DFT results

VIrAl2 [P4/mmm] | HSE06 | bulk modulus: 200 GPa
La2Se2HF [P-6m2] | PBEsol | bulk modulus: 83 GPa
SrGeSeO6 [P312] | PBEsol | bulk modulus: 115 GPa
monoclinic HfPtSe2Te2 [Pm, No. 6] | rVV10 | bulk modulus: 33 GPa
cubic TiCu3 [Pm-3m, No. 221] | BEEF-vdW | bulk modulus: 108 GPa
orthorhombic CsLiHgTe2 [Cmme, No. 67] | PBEsol | bulk modulus: 15 GPa
trigonal PtPbSbO6 [P312, No. 149] | PBEsol | bulk modulus: 95 GPa
inverse Heusler Mn2NiGa [F-43m, No. 216] | PET-OMat-S (machine-learned potential) (remark: doubtful: the cell is unstable against strain in DFT) | bulk modulus: 150 GPa
rhombohedral MgCrBr6 [R-3, No. 148] | r2SCAN | bulk modulus: 31 GPa
IrTeBr [P3m1] | rev-vdW-DF2 | bulk modulus: 35 GPa
tetragonal Pt2NiAl [P4/mmm, No. 123] | HSE12 | bulk modulus: 233 GPa
orthorhombic HfNbV2C4 [Pmm2, No. 25] | PBEsol | bulk modulus: 294 GPa
monoclinic Cd2SrWO6 [C2/m, No. 12] | HSE06 | bulk modulus: 117 GPa
rhombohedral In6GaSb2As5 [R3m, No. 160] | PET-OMAD-S (machine-learned potential) | bulk modulus: 50 GPa
ZrAuCd2 [P4/mmm] | PET-OMat-S (machine-learned potential) | bulk modulus: 94 GPa
Ca3SrTa2O9 [P63/m] | PBEsol | bulk modulus: 100 GPa
tetragonal InGa4P3As2 [I-4m2, No. 119] | LDA | bulk modulus: 79 GPa
trigonal CsYCdI6 [P312, No. 149] | PET-OMAD-S+D3(BJ) (machine-learned potential) (remark: doubtful: it relaxed to a cell whose proportions differ from the given one's by over 8%) | bulk modulus: 15 GPa
tetragonal BaAl2Po4 [I422, No. 97] | PET-MAD-S 1.6 (machine-learned potential) | bulk modulus: 22 GPa
tetragonal AgIn3As2Se2 [P-4m2, No. 115] | r2SCAN | bulk modulus: 54 GPa
Cd4HgS4Te [I-4m2] | PBEsol | bulk modulus: 56 GPa
tetragonal ordered Mg3Ga0.5Al0.5 [P4/mmm, No. 123] | PET-MAD-S 1.6 (machine-learned potential) | bulk modulus: 44 GPa
ScTiB4 [Immm] | SevenNet-l3i5 (machine-learned potential) | bulk modulus: 219 GPa
Sn2Cd4SeTe5 [P3m1] | PBEsol | bulk modulus: 55 GPa
tetragonal Ni2Ag2Zn [I4/mmm, No. 139] | HSE06 | bulk modulus: 122 GPa
TiNbAl2 [Pmn21] | HSE12s | bulk modulus: 144 GPa
orthorhombic MgZnAl [Imma, No. 74] | PBEsol | bulk modulus: 66 GPa
KPd2H [Fd-3m] | MACE-MPA-0 (machine-learned potential) | bulk modulus: 61 GPa
trigonal BaLaNi2As2 [P-3m1, No. 164] | PBEsol | bulk modulus: 85 GPa
orthorhombic ordered Zr0.5Ti0.5Si [Amm2, No. 38] | PBEsol | bulk modulus: 151 GPa
tetragonal BaCu2P2 [I4/mmm, No. 139] | PET-OMAD-S (machine-learned potential) | bulk modulus: 67 GPa
Cd2Mg3S3Se2 [R3m] | PBEsol | bulk modulus: 54 GPa